At the r²SCAN+rVV10 level, tricarbonyl(trimethylenemethane)ruthenium adsorbed on a full inhibitor layer of pyridine (bound by pyridine → pyridine*; 2.5 per nm²), less one molecule per cell, on clean Ru(0001) (1.57 nm² cell) shows a shortest distance from the molecule's C to the surface's Ru of 2.03 Å, a height of the precursor's Ru above the undisturbed layer's top heavy atom of 0.2 Å and a net Bader charge of the adsorbed molecule of -1.48 e.